Computed values

When gaseous SePh2 (name: diphenylselenium) is calculated with ωB97X-D3(BJ), the zero-point vibrational energy (ZPVE) is 5.001 eV.
We ran TASK on r²SCAN geometries on BP (F-43m) with Be on 1.56% of the B sites (6.7×10²⁰ cm⁻³) (periodic array of neutral dopants, at the undoped r2SCAN lattice, no spin-orbit coupling) (remark: not checked against measurements) and found that its impurity potential seen by holes 0.33 eV from EV at a crystal momentum transfer of 0.60 Å⁻¹ (rms matrix element × V_cell) is 29 eV Å³.
We ran harmonic transition-state theory on r²SCAN+rVV10//rev-vdW-DF2 on the reaction AlH3(N(CH3)3)* → AlH2(N(CH3)3)* + H* on Al/Rh-terminated RhAl(110) precovered with 5.9 Cl per nm² (1.01 nm² cell) (remark: the same calculation in rev-vdW-DF2 missed its lab check on clean surfaces' barriers; the layer rearranges into a higher form than its reference, and a lower one may exist; may be too fast, as any rise to the separated fragments isn't counted) and found that its decadic logarithm of the forward rate coefficient in s⁻¹ at 200 °C is 11.3, its decadic logarithm of the forward rate coefficient in s⁻¹ at 300 °C is 11.6, its decadic logarithm of the forward rate coefficient in s⁻¹ at 400 °C is 11.9 and its log10 of the reactive sticking coefficient at 300 °C, neglecting site blocking by the layer is 0.0.
When a ferroelectric Pca2_1 ZrO2(001) film sandwiched between W(110) electrodes under short-circuit conditions (8 cation planes thick, bcc W strained to fit the film, abrupt single-domain model, polarization counted from cubic fluorite, with 1/2 O removed and 1/2 N added for each outermost cation at its top interface, polarized away from the top interface) is calculated with RPBE on r²SCAN+rVV10 geometries (remark: not checked against measurements), the electric field across the film thickness (negative when opposing the polarisation) is 2.4 MV/cm.
We ran DFT-PBEsol on the (9 0 1) surface of cubic tungsten (W) (Im-3m) (unreconstructed, vicinal to (100)) (remark: not checked against measurements) and found that its workfunction is 4.2 eV. In experiments on W (Im-3m), the work function is 4.6 eV.
We ran PW6B95-D3(BJ)//ωB97X-D3(BJ) on the gas-phase abstraction Ru(Me-amd)2(CO)2 + OH → Ru(CH3NC(CH2)NCH3)(Me-amd)(CO)2 + H2O (Me-amd: N,N'-dimethylacetamidinate) (remark: the same calculation in ωB97M-V missed its lab check on transition metals' reaction enthalpies) and found that its H(products) − H(reactants) at 298 K is -94.7 kJ/mol.
We ran DD-r²SCAN on a N interstitial defect (N_{i}) in bixbyite indium oxide (Ia-3) (net spin 1 μB at charge +4 and 0 μB at charge +3, in a metastable form at charge +3) (remark: the same atoms are lower as another defect; the host also self-traps holes; such values missed their lab check) and found that its Franck-Condon photoionization energy for hole release from charge +4 is 2.78 eV.
We ran DFT-r2SCAN on H_O in a-InTiO (In:Ti = 5:1) (charge -1, with H bonded to In at 1.86 Å, In at 2.14 Å, and 2.57 Å from the nearest O) (remark: a learned potential made the glass; this method's wavenumbers just missed their lab check) and found that its harmonic ν_max of H is 1357 cm^-1 and its Bader charge of H is -0.46 e.
When the reaction Ge-O + NH3 → Ge-NH2 + H-O of one molecule with one Ge-O bond in non-crystalline GeO2 (mean over 3 typical bonds) is calculated with r²SCAN+rVV10 (remark: barely checked against measurements; a learned potential made the glass; probably about 0.2 eV too low, to judge by coupled cluster on molecules; at some sites the attacked bond doesn't fully break; a higher saddle may lie on the way; includes the molecule's move from another atom, where it may react more easily; at some sites a higher saddle may lie on the way), the energy barrier relative to the most stable pre-reaction complex at the bond is 1.94 eV.
When Ru30Si45O25 (amorphous) (melt-quenched) is calculated with DFT-PBEsol (remark: its elements have begun to separate, so it may depend on the cell's size; a learned potential made the glass), the Fermi-level density of states is 0.28 states/(eV atom).
We ran PBE0-D3(BJ) on r²SCAN+rVV10 geometries on the reaction Na-O + H2 → Na-H + H-O of one molecule with one Na-O bond in non-crystalline Na2Si2O5 (at one 2.23 Å bond picked as typical, with the attacked Na bonded to 5 O, and the leaving O to 1 Si and 3 Na at angles of 97°, 97° and 134° to the bond) (remark: barely checked against measurements; a learned potential made the glass; other bonds change too; probably about 0.2 eV too low, to judge by coupled cluster on molecules; the search is unsure in glasses with a metal; the attacked bond doesn't fully break) and found that its ETS (vs. free gas + empty glass) is 1.72 eV and its energy barrier relative to the most stable pre-reaction complex at the bond is 1.91 eV.
When W(NtBu)2(NMe2)2 adsorbed on Si(100)-(2×1), with one F on each dimer atom (coverage 0.42 per nm², intact) is calculated with r²SCAN+rVV10 (remark: at best metastable, as a reacted form is lower in r2SCAN+rVV10), the closest bonding distance of adsorbate W to surface F is 2.45 angstrom, the closest bonding distance of adsorbate N to surface Si is 1.90 angstrom, the largest change in tungsten-nitrogen bond length on adsorption is 0.265 angstrom, the largest change in carbon-nitrogen bond length on adsorption is 0.047 angstrom and the largest change in carbon-hydrogen bond length on adsorption is -0.010 angstrom.
We ran DFT-r2SCAN on an O atom (bonded to 2 In and 2 Zn; 3.57 Å from the defect) at an O vacancy holding one H (charge -1; as H on metal; the missing O was bonded to 3 In; nearest metals In at 1.8 Å, In at 2.1 Å, In at 2.7 Å, In at 3.5 Å and In at 3.6 Å) in amorphous In-Zn oxide (In:Zn = 2:1) (remark: such values missed their lab check; a learned potential made the glass; it may ionize in a larger cell; metals trap two of the electrons, and in HSE06 such forms are almost never as stable as charge +1; the sign means little, as η is near 1) and found that its ¹⁷O quadrupolar coupling constant C_Q is -3.51 MHz and its EFG tensor asymmetry is 0.96.
When cyclo[CH2CH2CH2CH2CHCH] adsorbed on Mo/Si-terminated tetragonal MoSi2(110) is calculated with rev-vdW-DF2 (remark: this method missed its lab check on binding energies), the Gibbs adsorption energy within the harmonic approximation at 200 °C and 10 Pa is 0.00 eV, the Gibbs adsorption energy within the harmonic approximation at 300 °C and 10 Pa is 0.28 eV and the Gibbs adsorption energy within the harmonic approximation at 400 °C and 10 Pa is 0.57 eV.
We ran LAK on r²SCAN geometries on an H atom (neighbours Ga at 1.82 Å (which has 4 O), In at 1.87 Å (5 O); nearest O at 2.50 and 2.65 Å) at an O vacancy holding one H (charge 0; as H on metal; the missing O was bonded to 1 In and 2 Ga; nearest metals Ga at 1.7 Å, In at 2.2 Å, Ga at 2.4 Å, Ga at 3.4 Å and Ga at 3.8 Å) in amorphous In-Ga-Zn-O (In:Ga:Zn = 2:3:1) (remark: not checked against measurements; a learned potential made the glass; this form is never the stable one in HSE06) and found that its ¹H a_iso is 17.8 MHz, its ¹H HFCC (smallest-magnitude principal component) is 16.6 MHz, its ¹H A-tensor principal value (middle by absolute value) is 17.1 MHz and its principal value of A(¹H) with the largest magnitude is 19.7 MHz.
We ran DFT-r2SCAN on tetragonal niobium trialuminide (NbAl3) (I4/mmm) (D022 structure) and found that its aluminum (Al) Bader charge on the site next to 8 Al and 4 Nb is 0.14 e.
When splitting of chemisorbed Rh(C2H4) into a rhodium adatom and adsorbed C2H4 on Rh(100) is calculated with optB88-vdW//rev-vdW-DF2 (remark: this method puts whole depositions too far uphill), the reaction energy with each species adsorbed separately is 0.10 eV.
When Ti-site Re (ReTi) in tetragonal strontium titanate (I4/mcm) (charge +2, spin 1/2, about C1 symmetry, nucleus: Ti with 6 O at 1.89 to 2.01 Å, 3.95 Å from the atom with the most spin) is calculated with r²SCAN on HSE06 geometries (remark: some of the distortion may be the host's own), the N↑ − N↓ in the atom's Voronoi cell is 0.022 electrons.
We ran DD-PBE0 on HSE06 geometries on Ga on Zr's site next to N on O's site in monoclinic ZrO2 (P21/c) (charge +3, spin 1/2, on the O site with 3 Zr at a mean 2.09 Å, about C1 symmetry, nucleus: Zr with 6 O at 2.00 to 2.29 Å and 1 N at 2.79 Å, 2.79 Å from the atom with the most spin) (remark: the isotropic part lacks core polarization) and found that its axial hyperfine parameter b of ⁹¹Zr (defined by A∥ = a + 2b) is -2.15 MHz.
We ran r²SCAN+rVV10 on the band of the bend of CH bonded to two C and Ru (mixed with the skeletal bend at CH bonded to two C and Ru; the 4th highest in wavenumber of 4 such; 6 modes per cell) at the reacting site after the step N-H* + Ru(EtCp)(dmpd) → N-Ru(EtCp)* + Hdmpd (dmpd = 2,4-dimethylpentadienyl) on β-Si3N4(0001) with 6.0 NH2/nm² and 6.0 NH/nm² (1.5 nm² cell) (remark: such values missed their lab check in r2SCAN+rVV10; the product may have lower forms) and found that its intensity-weighted mean harmonic frequency is 861 cm^-1 and its harmonic vibrational frequency upon H-to-D isotopic substitution is 695 cm^-1.
When a surface O atom (bonded to Si, and to C of the adsorbate; 1.3 Å below the adsorbate-free surface's top heavy atom) beside reacted CO (turned into C2H3O (with CH3 from the slab, on O)) on α-cristobalite SiO2(101) with 4.9 OCH3 per nm² (coverage 0.61 per nm²) is calculated with r²SCAN+rVV10 (remark: other products may be lower), the interatomic distance between bonded O and Si atoms is 1.64 angstrom and the distance from surface O to the bonded C atom of the adsorbate is 1.36 angstrom.
We ran r²SCAN+rVV10 on Mg-doped tetragonal (P42/nmc) HfO2 with Mg on 6.25% of cation sites and compensating vacancies on 3.12% of O sites (clamped to the polar phase's (111) plane at -2% biaxial strain, in its own lowest orientation, one quasi-random Hf30Mg2O62 cell) (remark: not checked against measurements; the tetragonal cell is distorted, and is tetragonal only on average) and found that its smallest of the three pseudocubic lattice parameters is 5.062 angstrom, its intermediate-length cell edge in the pseudocubic setting is 5.074 angstrom and its longest edge of the pseudocubic cell is 5.216 angstrom.
When the substitutional-interstitial Mn-H pair (Mn on the Ru site) in hexagonal ruthenium (Ru) (P6_3/mmc) (96-site supercell) is calculated with DFT-r2SCAN, the Mn–H distance in the lowest-energy configuration found is 1.91 angstrom.
We ran ωB97M-V//ωB97X-D3(BJ) on the prereaction complex for the ligand exchange Ga(C2H5)3(g) + SiH3N(CH3)2(g) → Ga(N(CH3)2)(C2H5)2(g) + SiH3CH2CH3(g) (singlet) (remark: not checked against measurements) and found that its ΔH_298 with respect to the isolated reactants is -68.8 kJ/mol.
When Mg on 1L 1T-PtSe2 (one adsorbed atom) (unreacted with the surface) is calculated with DFT-PBEsol (remark: the same calculation in r2SCAN+rVV10 missed its lab check), the energy required to remove the adatom from the surface to vacuum as a free atom is 0.96 eV.
We ran PBE0-D3(BJ) on r²SCAN+rVV10 geometries on the reaction Si-Si + CH3OH → Si-OCH3 + H-Si of one molecule with one Si-Si bond in hydrogenated amorphous silicon, with 10% H (modelled as H12Si108) (mean over 3 typical bonds) (remark: barely checked against measurements; a learned potential made the glass; some cells of the glass have a lower form; probably about 0.2 eV too low, to judge by coupled cluster on molecules; many such bonds gave no path; at some sites the attacked bond doesn't fully break; at some sites a higher saddle may lie on the way) and found that its ETS (vs. free gas + empty glass) is 2.73 eV.
When Ca-site La neighboring Ca-site Na (LaCa–NaCa) in fluorite calcium fluoride (charge 0, atom: F with 1 La at 2.34 Å, 2 Ca at 2.35 Å and 1 Na at 2.51 Å, 2.3 Å from the defect) is calculated with HSE06 ΔSCF on r²SCAN geometries (remark: such values missed their lab check, which had only other elements), the F 1s core-electron binding energy shift (ΔCEBE) relative to the pristine lattice is 0.19 eV.
When an N vacancy near the interface of Si3N4 on GaN(1-100) (3.5 Å into the amorphous Si3N4 from interface 2, at a site bonded to 3 Si) is calculated with TASK (remark: one site in one model; shallow levels aren't counted; the defect moves or rebonds away from this site), the equilibrium charge state with EF = E_VBM of GaN is 1 e and the q(EF = E_CBM), GaN is -1 e.
We ran DFT-r2SCAN on cubic iron monoaluminide (FeAl) (Pm-3m) (in tension along [111], other stresses relaxed) (remark: a lower, probably false magnetic state was set aside; run without spin, though a magnetic state lies lower at the highest stress) and found that its volumetric strain at a tensile strain of 15% is 8.7 %.
When cleavage on the (111) plane of TiC (Fm-3m) (cut between atomic planes 1.25 Å apart, with C outermost on one side and Ti on the other) is calculated with r²SCAN+rVV10 on r²SCAN geometries (remark: not checked against measurements; r2SCAN probably overstates the clean faces' magnetism; the clean faces are a reconstruction, which may need heat to form), the ideal work of separation to form two surfaces relaxed with (1×1) periodicity is 10.84 J/m^2.
We ran r²SCAN molecular dynamics on the recoil ejection of MoN from the surface of initially adsorbate-free Mo(100) slab with N added at an areal density of 15.2 nm⁻² (kick along the outward normal to the group MoN as a whole with ligands that it shared with its neighbours, which has 8 Mo-Mo, 3 Mo-N and 2 N-Mo bonds to the surface and whose Mo lies 1.07 Å below the highest atom, 0.79 nm² cell at 0 K) (remark: not checked against measurements) and found that its estimated asymptotic outward kinetic energy of MoN for an initial recoil energy of 14.54 eV is 5.17 eV.
When a surface O atom (bonded to H and 2 Al, and to Ti of the adsorbate; donating 2 H bonds to O; 0.2 Å above the adsorbate-free surface's top heavy atom) beside intact adsorbed Ti(OMe)4 on hydroxyl-covered (0001) face of alpha-Al2O3 bearing 15.3 bridged OH groups per square nanometre (coverage 0.73 per nm²) is calculated with r²SCAN+rVV10, the interatomic distance between bonded O and H atoms is 0.98 angstrom, the shortest O–Al bond is 1.89 angstrom, the longest O–Al bond is 2.15 angstrom, the distance from surface O to the bonded Ti atom of the adsorbate is 2.24 angstrom and the shortest donated H···O hydrogen-bond length is 2.04 angstrom.